DFT results

Compound & System & Theory & Remark & Result \\
\hline
amorphous Ga-Zn-O with Ga:Zn = 1:2 & Zn atom (bonded to 3 O; to 4 O without the defect; 1.85 Å from the defect) at an O vacancy (charge +2; the missing O was bonded to 3 Zn; nearest metals Zn at 1.8 Å, Zn at 1.9 Å, Ga at 3.0 Å, Ga at 3.1 Å and Ga at 3.2 Å) & r2SCAN & such values missed their lab check; a learned potential made the glass; includes a lasting rearrangement of the glass & ⁶⁷Zn quadrupolar coupling constant C_Q 46.5 MHz; asymmetry parameter η of the electric field gradient tensor 0.34 \\
amorphous Ga-Zn-O with Ga:Zn = 1:5 & Zn atom (bonded to 4 O at 1.95 to 1.99 Å) (the lower in coupling of 2 such), defect-free, quenched sample 7 & r2SCAN with semicore states & such values missed their lab check; a learned potential made the glass & ⁶⁷Zn quadrupolar coupling constant C_Q 13.1 MHz \\
amorphous In-Zn oxide (In:Zn = 1:5) & Zn atom (bonded to 3 O; 3.85 Å from the defect) at an O vacancy (charge 0; the missing O was bonded to 1 In and 3 Zn; nearest metals Zn at 1.7 Å, In at 1.8 Å, Zn at 2.1 Å, Zn at 2.2 Å and Zn at 3.2 Å) & r2SCAN & such values missed their lab check; a learned potential made the glass; includes a lasting rearrangement of the glass & ⁶⁷Zn quadrupolar coupling constant C_Q 53.7 MHz; asymmetry parameter η of the electric field gradient tensor 0.03 \\
amorphous In-Zn-O with In:Zn = 1:3 & Zn atom (bonded to 4 O at 1.91 to 2.02 Å), defect-free, quenched sample 7 & r2SCAN with semicore states & such values missed their lab check; a learned potential made the glass & ⁶⁷Zn quadrupolar coupling constant C_Q -15.4 MHz \\
amorphous multicomponent oxide with In, Ga and Zn cations in a mole ratio of 1:3:6 & Zn atom (bonded to 5 O at 1.98 to 2.35 Å), defect-free, quenched sample 5 & LAK on r2SCAN geometries & such values missed their lab check; a learned potential made the glass & ⁶⁷Zn quadrupolar coupling constant C_Q 33.1 MHz \\
amorphous multicomponent oxide with In, Ga and Zn cations in a mole ratio of 1:3:2 & Zn atom (bonded to 3 O; 3.34 Å from the defect) at an O vacancy (charge +2; the missing O was bonded to 2 In, 1 Ga and 1 Zn; nearest metals Zn at 2.2 Å, In at 2.3 Å, In at 2.3 Å, Ga at 2.9 Å and Ga at 3.2 Å) & HSE06 on r2SCAN geometries & such values missed their lab check; a learned potential made the glass & ⁶⁷Zn quadrupolar coupling constant C_Q 47.0 MHz \\
amorphous multicomponent oxide with In, Ga and Zn cations in a mole ratio of 5:1:6 & Zn atom (bonded to 4 O at 1.92 to 2.03 Å) (the higher in coupling of 2 such), defect-free, quenched sample 6 & r2SCAN with semicore states & such values missed their lab check; a learned potential made the glass & ⁶⁷Zn quadrupolar coupling constant C_Q 12.7 MHz \\
amorphous multicomponent oxide with In, Ga and Zn cations in a mole ratio of 2:3:1 & Zn atom (bonded to 5 O at 1.92 to 2.23 Å), defect-free, quenched sample 5 & r2SCAN with semicore states & such values missed their lab check; a learned potential made the glass & ⁶⁷Zn quadrupolar coupling constant C_Q 23.7 MHz \\